DFT results

formula, symmetry, system, functional, remark, DOS within ~0.4 eV of EF [states/eV per atom]
Sr3Ru2S7, C2/m, at a pressure of 1 GPa, DFT (LDA), -, 0.519
ordered PdSe1.5S0.5, P21, -, rev-vdW-DF2, -, 0.261
SnPbSi, Pm, -, DFT-PBE, -, 0.194
NaVS2, C2/m, "(001) plane strained biaxially by +4.5%, remaining dimensions unchanged", DFT-PBE, doubtful, 0.750
ZrSi7C4Ge4, P3m1, -, DFT (LDA), -, 0.306
Au2CuSn3, P-3m1, -, DFT-PBE, -, 0.343
ordered Hg2SnS2.5Te0.5, P3m1, at a pressure of 1 GPa, DFT-r2SCAN, -, 0.232
W2MoS9, Cmmm, -, DFT-r2SCAN, -, 0.548